Calculated properties

compound	symmetry	system	functional	remark	result
α-AlF3 (01-12) surface with one additional AlF3 unit on it	-	ligand transfer F* + AlCl3 → Cl* + AlFCl2, which hands Cl to the added Al atom (originally bonded to 5 F), cell area 1.92 nm²	HSE06-D3(BJ)//r2SCAN+rVV10	r2SCAN+rVV10 missed its lab check on barriers; a higher saddle may lie on the way; a lower path may exist; the barrier may be largely the molecule's release from another site	forward activation barrier starting from the adsorbed reactant 1.89 eV; transition-state energy vs. reactants at infinite separation -0.53 eV; reverse barrier from the adsorbed products 0.95 eV
fragmentation of adsorbed Al(CH2CHCH2)I2 into AlI2 and CH2CHCH2 adspecies on Al-terminated Ni2Al3(10-11)	-	-	rev-vdW-DF2	this method missed its lab check; the barrier may be too low, as DFT didn't follow the whole path	barrier height from the adsorbed reactant to the transition state 0.74 eV; transition-state energy relative to the gas-phase reactant -2.56 eV
interstitially incorporated Mo in amorphous ZrO2	-	E_F halfway between the valence and conduction band edges	HSE06 on r2SCAN geometries	not checked against measurements; a learned potential made the glass	equilibrium charge state 4 e
monoclinic Ga2O3	-	Au_Ga, Ga site with O coordination number 6 and average bond distance 2.00 Å, supercell moment 1 μB for charge +1, 0 μB for charge 0	r2SCAN + one-dimensional multiphonon theory with HSE06 coupling	the host also self-traps holes; from an extrapolated curve; depends on where the coupling is taken; such values missed their lab check badly, and real capture can be far faster	hole trapping cross-section at 300 K, direct multiphonon mechanism, trap charge 0 before capture 2.8e-15 cm²
unsupported (01-12) slab of corundum-type α-Al2O3 (space group R-3c) containing 8 cation layers	-	indexed on a 4.8 × 4.8 × 13.0 Å cell, 2×2 cell, bare, 2 Mg for Al and 1 O vacancy per 97 Å² cell, dopants in the second cation layer	r2SCAN+rVV10	not checked against measurements; includes a move of the O vacancy to the surface	mean change on doping in the bond vectors of cation layer 7, counted from the face near the dopants 0.00 Å; mean change on doping in the bond vectors of cation layer 8, counted from the face near the dopants 0.00 Å
aqueous [Fe(C3H2O4)2(H2O)2]²⁻	-	octahedral, quintet, ligand bound by 4 carboxyl O; ligand, in any protonation state: malonate	B3LYP-D4/C-PCM with no outer waters	-	length of the shortest bond between Fe and a carboxyl O of the ligand 2.071 Å; longest Fe–O(carboxyl) bond length 2.139 Å; Fe–OH2 bond length 2.240 Å
Si dangling bond back-bonded to two C and one O near the SiO2/3C-SiC(001) interface	-	0.7 Å into the 3C-SiC from interface 1, Fermi level at the VBM of 3C-SiC, against H2 molecules	r2SCAN meta-GGA	one site in one model; not checked against measurements	ΔE_f (q = +1) from the H-terminated site 0.46 eV; ΔE_f (q = 0) from the H-terminated site 1.45 eV; ΔE_f (q = -1) from the H-terminated site 3.95 eV
intermediate in the aqueous cleavage of the Si-N bond of SiH(OH)2-NHSiH3 (a cluster model of silicon nitride) by OH⁻ with N(CH3)4⁺	-	3 further explicit waters, etchant at 1 mol/L, its parts already together, associative path; at this point: adduct	B3LYP-D4/C-PCM	-	Si–N distance to the leaving group 1.746 Å
reactant complex of the gas-phase abstraction Rh(EtCp)(CO)2 + NH2 → Rh(cyclo[C(CHCH3)CHCHCHCH])(CO)2 + NH3	-	spin multiplicity 2	PW6B95-D3(BJ)//ωB97X-D3(BJ)	not checked against measurements	enthalpy at 298 K with respect to the infinitely separated reactants -18.7 kJ mol⁻¹
HfO2	Pca21	(Si_Hf + Sc_Hf) complex, charge 0, spin 1/2, about C1 symmetry, nucleus: O with 3 Hf at 2.01 to 2.22 Å, 2.77 Å from the atom with the most spin	HSE06 hybrid DFT	a lower, rearranged state exists; the electron may be partly the host's own	smallest-magnitude principal value of the ¹⁷O hyperfine tensor -1.13 MHz; ¹⁷O A-tensor eigenvalue of intermediate magnitude -1.25 MHz; oxygen-17 hyperfine interaction tensor eigenvalue farthest from zero -17.9 MHz; core-polarization contribution to the ¹⁷O isotropic hyperfine coupling constant 4.50 MHz
amorphous In-Ga-Zn-O (In:Ga:Zn = 2:1:1)	-	O atom (bonded to 2 In, 1 Ga and 1 Zn at 1.97 to 2.23 Å), quenched, defect-free, sample ID 8	r2SCAN meta-GGA	such values missed their lab check; a learned potential made the glass	¹⁷O quadrupolar coupling constant C_Q 1.65 MHz; EFG tensor asymmetry 0.47
GaInZnO4	R3m	P_Ga, modeled as ordered, q = +2 defects at 1E20/cm³, 300 K, single-mode relaxation-time approximation, no phonon scattering by electrons or holes	HSE06 (partly with r2SCAN force constants) + T-matrix and Boltzmann transport	the same calculation in r2SCAN missed its lab check on dopants that give free carriers; the defect's scattering is probably a little low; the real, disordered material conducts heat much less well	phonon mean free path (MFP) at which cumulative κ reaches 50% of the total 190 nm
ordered In0.5Al0.5P	P-4m2	Fe_i	HSE06 hybrid DFT	a lower state may be missing; this method missed its lab check on levels	emission FWHM at 300 K for electron capture in charge state +2 0.23 eV
Rh	Fm-3m	cleavage fracture on a (111) plane decorated with Fe_Rh substitutional defects, 1 Fe per 4 primitive in-plane unit cells (planar density 4.0 × 10¹⁴ cm⁻²), electrically neutral cell, fracture plane between layers initially 2.19 Å apart	r2SCAN meta-GGA	not checked against measurements; r2SCAN probably overstates the clean faces' magnetism	relaxed work of separation W_sep (both surfaces combined) 4.54 J m-2
fluorinated α-Al2O3(0001), with 10.2 F per nm²	-	ligand transfer F* + AlCl(CH3)2 → CH3* + AlFCl(CH3), which hands CH3 to a top Al atom (originally bonded to 2 O and 2 F; already with 2 CH3 in place of as many F), 1.37 nm² cell	transition-state theory on HSE06-D3(BJ)//r2SCAN+rVV10	r2SCAN+rVV10 missed its lab check on barriers; a lower path may exist; the barrier may be largely the molecule's release from another site; the products lie above the transition state; the starting surface has a lower form	log10 of the first-order rate constant in s⁻¹ for reaction of the adsorbed reactant at 150 °C -21.8; log10 of the first-order rate constant in s⁻¹ for reaction of the adsorbed reactant at 250 °C -15.4; log10 of the first-order rate constant in s⁻¹ for reaction of the adsorbed reactant at 350 °C -11.1
surface reaction SiH2I2_ad → SiHI2_ad + H_ad on Si-terminated MoSi2(112) (tetragonal phase) in the presence of 6.5 coadsorbed Br per nm²	-	A = 1.24 nm²	harmonic transition-state theory on r2SCAN+rVV10//rev-vdW-DF2	the same calculation in rev-vdW-DF2 missed its lab check on clean surfaces' barriers; the surface itself rearranges; the layer rearranges into a higher form than its reference, and a lower one may exist; the layer has a lower arrangement that the search missed	log10(k_rev/s⁻¹) at 300 °C, per site at unit coverages 0.4